Simulation summary

DFT-r2SCAN predicts that Ge at the N position in MoN (Pnma, orthorhombic) (chemical-potential range limited by precipitation of the pure elements or by vacancies forming spontaneously, without other compounds as competing phases) (remark: not checked against measurements; the perfect host can distort, which makes this less sure) has a heat of solution of bulk germanium at the Mo-rich limit of 4.26 eV and a heat of solution of bulk germanium at the N-rich limit of 5.29 eV.
DFT-r2SCAN gives interstitial Re in amorphous Ti35Al15N50 (atom relaxed after insertion at the largest voids, unweighted mean over sites) (remark: not checked against measurements; a learned potential made the glass) a heat of solution relative to bulk Re of 2.22 eV.
PBEsol on r2SCAN geometries gives interstitial Pd in amorphous Ta40W35Si25 (atom relaxed after insertion at the largest voids, unweighted mean over sites) (remark: not checked against measurements; a learned potential made the glass; the glass settled further at some sites) a heat of solution relative to bulk Pd of 0.03 eV.
DFT-r2SCAN predicts that B at a vacancy trap site in V (Im-3m, cubic) (14 vanadium atoms adjacent to B, counting the energy to form the vacancy, referenced to rhombohedral α-boron) (remark: not checked against measurements; run without spin, though r2SCAN would give the crystal moments) has an E_sol (no ZPE) of 0.32 eV.